Formula  Symmetry  System  Functional  Remark  Result
HfTi$_{2}$V$_{6}$Mn$_{3}$  Immm, orthorhombic  -  AM05  -  D(E) averaged from about 0.4 eV below to about 0.4 eV above E$_{F}$ 1.053 states/eV per atom
ordered Zr$_{0.5}$Ti$_{0.5}$Al$_{3}$  P4/mmm, tetragonal  -  SCAN  doubtful  D(E) averaged from about 0.2 eV below to about 0.2 eV above E$_{F}$ 0.529 states/eV per atom
Hf2Zr3In  P4/mmm  -  DFT-PBEsol  -  volume per atom 21.9 A^3/atom
Mg$_{2}$Y$_{2}$LuIn  P$\bar{3}$m1, trigonal  +1.5% biaxial strain in the (0001) plane, other dimensions held  OFR2  -  computed VBM–CBM gap 0.00 eV
LaLuP$_{2}$  P4/mmm, tetragonal  -  HSE12s  -  volume per atom 24.8 A^3/atom
D022 tantalum trialuminide  -  +2% biaxial strain in the (001) plane  MACE-MPA-0 (machine-learned potential)  -  total energy per atom referenced to zero strain 13.49 meV atom⁻¹; half-trace of the in-plane stress tensor (compression negative) 6.776 GPa
ordered W$_{0.75}$Mo$_{0.25}$N  P$\bar{6}$m2, hexagonal  -  DFT-HSE06  -  E$_{form}$ -0.09 eV per atom
CuAl$_{2}$Se$_{4}$  I$\bar{4}$2m, tetragonal  -  DFT-PBEsol  -  volume per atom 22.6 A^3/atom